Simulation summary

Task: estimate the r²SCAN result for an interstitial Bi in fluorinated silica glass (SiOF) containing 7% F (in the +3 charge state, mean over the most stable site of each cell) (remark: this method missed its lab check; the glass is a bond-switching model).
Answer: distance from Bi to its nearest atom 2.33 Å

Q: What does GGA-PBEsol give for Rh-site Bi impurity at the 60° dislocation (b = 1/2⟨110⟩) in Rh (space group Fm-3m, no. 225) (slip vector 1/2⟨110⟩ on (111), line sense along ⟨110⟩, one defect per 8.0 Å of dislocation length)?
A: The distance from Bi to its nearest atom (in the bulk) is 2.71 Å and the Löwdin charge of Bi (in the bulk) is 0.10 e.